Calculated properties

cyclo[C(CHCH)CCHCHCH] adsorbed on Ir(211)
functional: rev-vdW-DF2
net charge of the adsorbed species by Bader analysis: -0.60 e
work function shift on adsorption at 1 adsorbate per 1.09 nm²: -0.82 eV
harmonic ν_max of the adsorbate: 3090 1/cm

Si(OEt)4 adsorbed on TiN(111), with a full layer of O in the places of the next N, and H on one O in three, undissociated, 0.62 molecules/nm²
functional: r2SCAN+rVV10
remark: an idealized termination
net charge of the adsorbed species by Bader partitioning: 0.03 e
adsorption-induced work function change: -0.45 eV

Mo(CO)2(NO)/Mo(111)
functional: rev-vdW-DF2
net charge of the adsorbed species by Bader analysis: -2.64 e
work function shift on adsorption at 1 adsorbate per 1.2 nm²: 0.44 eV
harmonic ν_max of the adsorbate: 1338 1/cm

Rh(CH3C(O)CHC(CH2)O)(C2H4)2 adsorbed on Rh(111) precovered with 15.9 Si per nm², lateral cell area: 1.57 nm²
functional: rev-vdW-DF2
net charge of the adsorbed species by Bader analysis: -3.52 e
work function change upon adsorption, ΔΦ: -1.19 eV
harmonic ν_max of the adsorbate: 3128 1/cm

Ru(C2H5)Cp(CO)2 adsorbed on Ru(10-15) precovered with 8.9 NH per nm², 1.69 nm² cell
functional: rev-vdW-DF2
net charge of the adsorbed species by Bader analysis: -0.89 e
work function change upon adsorption, ΔΦ: 0.29 eV
harmonic ν_max of the adsorbate: 3163 1/cm

CH3 on partially silylated alpha-cristobalite SiO2(101) with 2.4 OSiMe3 and 2.4 OH per nm², undissociated, 0.61 molecules/nm²
functional: r2SCAN+rVV10
remark: distant slab atoms move, so it may depend on the cell's size; one of several forms of this termination; at best metastable, as a reacted form is lower in r2SCAN+rVV10
net charge of the adsorbed species by Bader partitioning: 0.03 e
ΔE_vac on adsorption: -0.04 eV
size of the Hirshfeld-partitioned spin moment on the adsorbed species: 0.90 Bohr magnetons

SiH(NMe2)3 adsorbed on Si(100)-(2×1), with one Cl on each dimer atom, undissociated, 0.85 molecules/nm²
functional: r2SCAN+rVV10
remark: the gap nearly closes, so it's sensitive to the cell and method
net charge of the adsorbed species by Bader partitioning: 0.02 e
ΔE_vac on adsorption: 0.05 eV

SiMe2(NMe2)2 adsorbed on fluorinated monoclinic HfO2(-111), with 18.3 F per nm², undissociated, 0.76 molecules/nm²
functional: r2SCAN+rVV10
remark: the surface is metastable, as it has a lower form; a bond of the surface opens
net charge of the adsorbed species by Bader partitioning: 0.31 e
ΔE_vac on adsorption: -2.73 eV

Cp adsorbed on Co/Si-terminated CoSi(100)
functional: rev-vdW-DF2
net charge of the adsorbed species by Bader analysis: -0.57 e
work function shift on adsorption at 1 adsorbate per 1.17 nm²: -0.31 eV
harmonic ν_max of the adsorbate: 3121 1/cm

SiHCl2 adsorbed on the Si-terminated TiSi(210) surface (b < c < a)
functional: rev-vdW-DF2
net charge of the adsorbed species by Bader analysis: -0.71 e
work function shift on adsorption at 1 adsorbate per 0.97 nm²: 0.23 eV
harmonic ν_max of the adsorbate: 2073 1/cm

ClF3 on unpassivated amorphous InGaZnO4, undissociated, 0.86 molecules/nm²
functional: r2SCAN+rVV10
remark: partly dissociated, with a bond stretched by over 18%; one small patch, and a learned potential made the glass; at best metastable, as a reacted form is lower in r2SCAN+rVV10
net charge of the adsorbed species by Bader partitioning: -0.27 e
ΔE_vac on adsorption: 0.36 eV

OH adsorbed on bare rutile-phase SnO2(110), undissociated, 0.78 molecules/nm²
functional: r2SCAN+rVV10
net charge of the adsorbed species by Bader partitioning: -0.38 e
ΔE_vac on adsorption: -0.18 eV
size of the Hirshfeld-partitioned spin moment on the adsorbed species: 0.38 Bohr magnetons

B2H6 adsorbed at the a-Si3N4 surface with 4.3 nm⁻² NH2 and 4.3 nm⁻² NH, undissociated, 0.86 molecules/nm²
functional: r2SCAN+rVV10
remark: one small patch, and a learned potential made the glass; the surface is metastable, as it has a lower form; at best metastable, as a reacted form is lower in r2SCAN+rVV10
net charge of the adsorbed species by Bader partitioning: -0.03 e
ΔE_vac on adsorption: 0.17 eV

Si2 adsorbed on Si-terminated C54-TiSi2(111)
functional: rev-vdW-DF2
net charge of the adsorbed species by Bader analysis: -0.43 e
work function shift on adsorption at 1 adsorbate per 1.36 nm²: 0.04 eV
harmonic ν_max of the adsorbate: 426 1/cm

MoI2/MoSi2(110) (tetragonal phase, Mo/Si-terminated)
functional: rev-vdW-DF2
net charge of the adsorbed species by Bader analysis: -0.54 e
work function shift on adsorption at 1 adsorbate per 1.25 nm²: 0.17 eV
harmonic ν_max of the adsorbate: 235 1/cm

Ru(EtCp)2 adsorbed on bare RuAl(110), coverage 1.00 per nm², intact
functional: r2SCAN+rVV10
remark: partly dissociated, with a bond stretched by over 18%; at best metastable, as a reacted form is lower in r2SCAN+rVV10
net charge of the adsorbed species by Bader partitioning: -1.16 e
adsorption-induced work function change: -1.65 eV